Simulation summary

Q: What does CCSD(T)//ωB97X-D3(BJ) give for the gas-phase ion-pair formation e⁻ + Rh(NMe2) → Rh⁻ + NMe2⁺ (rearranged) + e⁻ (remark: not checked against measurements; an atom's spin-orbit lowering may be too small)?
A: The thermochemical threshold energy at 0 K is 6.86 eV.

Task: estimate the HSE06 result for Cu on Si's site near the interface of pseudomorphic Si0.75Ge0.25 on Si(001) (2.0 Å on the Si side of interface 1, site bonded to 4 Si atoms) (remark: one site in one model).
Answer: vertical level above valence band of Si0.75Ge0.25 (charge -1 to -2) 0.79 eV, relaxation energy after the vertical transition (charge -1 to -2) 0.11 eV, vertical level above valence band of Si0.75Ge0.25 (charge -2 to -1) 0.57 eV, relaxation energy after the vertical transition (charge -2 to -1) 0.12 eV and mass-weighted displacement ΔQ between the charge states (-1/-2) 1.9 amu^½ Å

Q: What does rev-vdW-DF2 give for the reaction ZrHCp2Cl* → ZrCp2Cl* + H* on Al-terminated D023-ZrAl3(110) (remark: this method puts whole depositions too far uphill)?
A: The reaction energy (each species adsorbed separately) is 0.20 eV.

Q: What does r2SCAN+SOC + Boltzmann transport give for monoclinic Ni3 Sn4 (C2/m) (remark: the same calculation in r2SCAN missed its lab check)?
A: The phonon-limited resistivity at 373 K (xx, along a) is 27.2 μΩ cm, the phonon-limited resistivity at 373 K (yy, along b) is 12.2 μΩ cm, the phonon-limited resistivity at 373 K (zz) is 22.6 μΩ cm, the phonon-limited resistivity at 373 K (xz) is 8.33 μΩ cm and the phonon-limited resistivity at 373 K (averaged over directions) is 17.3 μΩ cm.

Q: What does r²SCAN give for a Ga atom (bonded to 4 O; 3.70 Å from the defect) at an O vacancy (charge 0; the missing O was bonded to 1 Ga and 3 Zn; nearest metals Zn at 1.7 Å, Zn at 1.8 Å, Zn at 1.9 Å, Ga at 3.0 Å and Zn at 3.2 Å) in non-crystalline Ga-Zn oxide of metal composition Ga:Zn = 1:2 (remark: not checked against measurements; a learned potential made the glass; includes a lasting rearrangement of the glass; with the core hole its sign may differ)?
A: The initial-state Ga 1s binding-energy shift (relative to its element's mean in the defect-free film) is -0.30 eV and the initial-state Ga 1s binding-energy shift (relative to the same atom without the defect) is 0.01 eV.

Q: What does optB88-vdW//rev-vdW-DF2 give for the reaction SiH3N(CH3)2* → SiH2N(CH3)2* + H* on Si-terminated CoSi2(111) precovered with 5.4 Co per nm² (1.12 nm² cell) (remark: the same calculation in rev-vdW-DF2 missed its lab check on clean surfaces' barriers; an adsorbed state may be short-lived; it may split as it lands; no saddle was found on the path)?
A: The energy of the proposed path's top above the adsorbed reactant is 0.01 eV.

Task: estimate the GGA-PBEsol result for Be interstitial migration in theta-aluminium oxide (C2/m) (path: the lowest for long-range travel along one line, charge +2) (remark: a rival form or path lies close; not checked against measurements).
Answer: migration volume (positive if pressure raises the barrier) -1.3 Å³, slope of the migration barrier with tensile biaxial strain in the (001) plane 140 meV/% and slope of the migration barrier with tensile strain under uniaxial stress along [100] 108 meV/%

Task: estimate the RPBE on r2SCAN+rVV10 geometries result for a shorted capacitor of wurtzite Ga0.67Sc0.33N (0001) between Ni-ended NiAl(001) electrodes (8 cation planes thick, ordered alloy with zigzag chains of the rarer cation, CsCl-type NiAl strained to fit the film, abrupt single-domain model) (remark: the same calculation in r2SCAN+rVV10 missed its lab check; includes any change in the interface's bonding).
Answer: change in the electron barrier on polarization switching (pointing away from the electrode minus toward it) 0.39 eV

Task: estimate the transition-state theory on r2SCAN+rVV10 result for one adsorbed Ta atom on an W(100) substrate (remark: this method missed its lab check on barriers; the slab's magnetism may be an artefact).
Answer: rate per path of hopping in the second easiest direction (25 °C) 8.1e-18 s⁻¹, rate per path of hopping in the second easiest direction (100 °C) 7e-12 s⁻¹, rate per path of hopping in the second easiest direction (250 °C) 4.1e-05 s⁻¹ and rate per path of hopping in the second easiest direction (400 °C) 0.23 s⁻¹

Task: estimate the r2SCAN-D4/SMD//B3LYP-D4 with no outer waters and a literature proton hydration energy result for the formation of neutral [Ce(HPO$_4$)(H$_2$PO$_4$)(H$_2$O)$_4$] from [Ce(H$_2$PO$_4$)$_2$(H$_2$O)$_6$]⁺ in aqueous solution with release of H⁺ and 2 H$_2$O (ligand, in any protonation state: phosphate) (remark: the same calculation in ωB97M-V/SMD missed its lab check; the method's mean absolute error on like measurements is 4.0 log units; Ce's f orbital was held fixed, which can move it by several kJ/mol).
Answer: pKa at 25 °C 3.7

Task: estimate the r²SCAN result for F on the O site (FO) in ordered Hf$_{0.5}$Zr$_{0.5}$O$_2$ (Pc) (polar orthorhombic phase, Hf and Zr in alternate (001) planes, charge 0, at a 3-fold site of O, C1 symmetry, atom: the defect's F, with 2 Zr, 1 Hf and 3 O as neighbours).
Answer: single-atom (Einstein) wavenumber (stiffest axis, with all other atoms held) 418 cm-1, single-atom (Einstein) wavenumber (middle axis, with all other atoms held) 323 cm-1 and single-atom (Einstein) wavenumber (softest axis, with all other atoms held) 227 cm-1

Q: What does r2SCAN+rVV10 give for a polar tetragonal (P4mm) PbZr$_{0.5}$Ti$_{0.5}$O$_3$(001) slab between the (001) faces of two short-circuited platinum electrodes (16 cation planes thick, ending in (Zr,Ti)O2 below and PbO above, ordered alloy, fcc Pt strained to fit the film, abrupt single-domain model, polarized toward the top interface) (remark: not checked against measurements)?
A: The out-of-plane electric field in the film (negative if it opposes the polarization) is -0.7 MV/cm.

Task: estimate the RPBE on r2SCAN geometries result for the phosphorus recoil atom in cubic gallium(III) phosphide (F-43m) (20.6 eV PKA bonded to 4 Ga, 144-atom supercell, 0 K, recoil along [-0.08 -1 -0.75], 33° from the direction to a bonded neighbor, impact parameter 0.6 Å relative to the P atom 3.8 Å ahead, single trajectory) (remark: not checked against measurements).
Answer: energy stored in the relaxed damage 6.34 eV

Task: estimate the G0W0 from r2SCAN + r2SCAN+rVV10 relaxation energies result for O at an interstitial site (O$_\text{i}$) in cubic ordered AlSb$_{0.75}$As$_{0.25}$ (P-43m) (alloy with ordered site occupancies) (remark: not converged with the cell's size; a lower state may be missing; spin-orbit coupling matters here, and is left out; a charge may not be stable; not checked against measurements).
Answer: transition level above valence band (0/-1) 0.73 eV and transition level above valence band (-1/-2) 0.62 eV

Q: What does rev-vdW-DF2 give for the band of the umbrella of CH3 bonded to N (2 modes per cell) at the reacting site before the step O-H* + (O)2Hf(NEtMe)2* → (O)3Hf(NEtMe)* + HNEtMe (earlier: Hf(NEtMe)4 binds at O-H and loses NEtMe as HNEtMe, then the grafted group loses NEtMe as HNEtMe to another O-H) on amorphous SiO$_2$ with a surface OH density of 4.1 nm⁻² (slab model with a cell area of 1.5 nm²) (remark: not checked against measurements; one small patch, and a learned potential made the glass)?
A: The infrared intensity (per cell, field normal to the surface) is 1.2 km/mol.

Q: What does RPBE//rev-vdW-DF2 give for the reaction Al(CH3)* → Al* + CH3* on Al/Rh-terminated RhAl(110) precovered with 4.0 Cl per nm² (periodic surface cell of 1.01 square nanometres) (remark: the layer rearranges into a higher form than its reference, and a lower one may exist; an adsorbed state may be short-lived; the barrier may be too high, as the path starts above the reactants' lowest state)?
A: The reverse activation barrier from the separately adsorbed products is 0.46 eV.

Task: estimate the harmonic transition-state theory on RPBE//rev-vdW-DF2 result for MoOCl$_4$* → MoOCl$_3$* + Cl* on Mo(110) with 8.0 × 10¹⁴ Cl atoms/cm² present beforehand (periodic surface cell of 1.12 square nanometres) (remark: the layer rearranges into a higher form than its reference, and a lower one may exist; only an estimate, as no saddle converged).
Answer: log10 of the backward rate constant in s⁻¹ (300 °C, per site at unit coverages) 13.1

Task: estimate the rev-vdW-DF2 result for the dissociation step SiBr$_2$CH$_3$(a) → CH$_3$(a) + SiBr$_2$(a) on the Si-terminated (10-11) slab of hexagonal MoSi$_2$ (remark: this method missed its lab check; only an estimate, as no saddle converged).
Answer: activation barrier from the adsorbed reactant 0.60 eV

Task: estimate the GGA-PBEsol result for ZnS (wurtzite), Cd content 25% of cation sites (zero pressure, single Zn$_{36}$Cd$_{12}$S$_{48}$ SQS realization, uniform (no nucleation or domain walls) switching through the layered hexagonal structure) (remark: not checked against measurements).
Answer: switching barrier 300.3 meV per formula unit, energy of the reversed state relative to the start, with the dopants left in place 0.2 meV per formula unit and spontaneous polarization (half the charge switched along c) 61.4 μC/cm²

Q: What does r²SCAN give for an O atom (bonded to 1 Ga and 3 Zn; 2.93 Å from the defect) at an O vacancy holding two H (charge +2; as one H on metal and a hydroxyl; the missing O was bonded to 4 Zn; nearest metals Zn at 1.9 Å, Zn at 1.9 Å, Zn at 2.3 Å, Zn at 2.9 Å and Zn at 3.1 Å) in non-crystalline Ga-Zn oxide of metal composition Ga:Zn = 1:5 (remark: such values missed their lab check; a learned potential made the glass)?
A: The quadrupole coupling C_Q of ¹⁷O is 2.71 MHz and the field-gradient asymmetry η is 0.83.

Q: What does r2SCAN+rVV10 on r2SCAN geometries give for an extra Ge atom in OSG (SiCOH) in which one quarter of the bridges are CH$_2$ (in charge state 0, mean value across supercells) (remark: not checked against measurements; the glass is a bond-switching model)?
A: The barrier to migrate 10 Å from its lowest site is 2.58 eV.

Q: What does r²SCAN give for brittle cleavage parallel to the (110) crystallographic plane of cubic cerium(IV) oxide (Fm-3m) (fluorite structure, cleaved between atomic layers 1.92 Å apart, both surfaces terminated by Ce and O)?
A: The density of broken bonds is 38.2 per nm² and the longitudinal elastic stiffness along the plane's normal is 288 GPa.

Task: estimate the r2SCAN ΔSCF on r2SCAN+rVV10 geometries result for an O atom (in C5HF6O2; bonded to C, and to Hf of the surface; one of 2 alike) of reacted hexafluoroacetylacetone (enol) (split into C5HF6O2 (on Hf) and H (on O)) on fluorinated monoclinic HfO2(001), with 7.6 bridging F per nm² (coverage 0.95 per nm²) (remark: its lab check passed, but had no case like this; one of several forms of this termination; the surface is metastable, as it has a lower form; other products may be lower).
Answer: core-level O 1s binding energy (from the vacuum level of the adsorbate-free surface, calibrated to one measured line) 537.87 eV, core-level O 1s binding-energy shift (relative to the substrate's own line) 1.43 eV, initial-state part of the O 1s shift (relative to the substrate's own line) 0.66 eV and final-state (screening) part of the O 1s shift (relative to the substrate's own line) 0.77 eV

Q: What does r²SCAN give for Ti at the coherent interface of Ir(111) with Ru(0001) (substituting for Ir 3.3 Å from the interface plane, one solute atom per 0.77 nm², matched at 1:1 surface cells, rotated by 0°, Ru strained by 0.5% and 0.5%) (remark: not checked against measurements; an idealized interface, with no sites tried inside the Ru)?
A: The segregation energy from a substitutional site in bulk Ir (negative if bound) is 0.16 eV.